{"formula": "CuAu-ordered InGaP2", "sg": "P-4m2", "case": "neutral Ga vacancy, 32-atom cell", "xc": "PBE", "average outward displacement of the defect's nearest neighbors [Å]": -0.119, "max. displacement of host atoms [Å]": 0.163}
{"formula": "In2AsSb", "sg": "P3m1", "case": "neutral In-on-As antisite, 36-atom cell", "xc": "PBE", "average outward displacement of the defect's nearest neighbors [Å]": 0.102, "max. displacement of host atoms [Å]": 0.105}
{"formula": "Pb2HfZrO6", "sg": "R3m", "case": "neutral O vacancy (3-fold site), 30-atom cell", "xc": "PBE", "average outward displacement of the defect's nearest neighbors [Å]": -0.018, "max. displacement of host atoms [Å]": 0.442}
{"formula": "SnGe2SiO8", "sg": "P2", "case": "neutral Si-on-Ge antisite (site 1 of 2), 24-atom cell", "xc": "PBEsol", "average outward displacement of the defect's nearest neighbors [Å]": -0.074, "max. displacement of host atoms [Å]": 0.091}
{"formula": "Ge3Si3N8", "sg": "P-6", "case": "neutral N vacancy (next to 2 Ge and 1 Si), 28-atom cell", "xc": "PBE", "average outward displacement of the defect's nearest neighbors [Å]": 0.131, "max. displacement of host atoms [Å]": 0.811}
{"formula": "In4As3P", "sg": "P-43m", "case": "neutral Vac_P defect, 32 atoms per supercell", "xc": "PBEsol", "average outward displacement of the defect's nearest neighbors [Å]": -0.250, "max. displacement of host atoms [Å]": 0.250}
{"formula": "RuPtGeSi", "sg": "P21", "case": "neutral Vac_Ru defect, 32 atoms per supercell", "xc": "PBE", "average outward displacement of the defect's nearest neighbors [Å]": -0.052, "max. displacement of host atoms [Å]": 0.291}
{"formula": "Mg3ZnO4", "sg": "Pm-3m", "case": "neutral O vacancy (next to 4 Mg and 2 Zn), 32-atom cell", "xc": "PBEsol", "average outward displacement of the defect's nearest neighbors [Å]": -0.034, "max. displacement of host atoms [Å]": 0.233}